Calculated properties

According to DFT-r2SCAN, orthorhombic Bi1 Ga1 Ge10 O24 (Cmm2) has a cell volume per atom of 9.7 Å³/atom.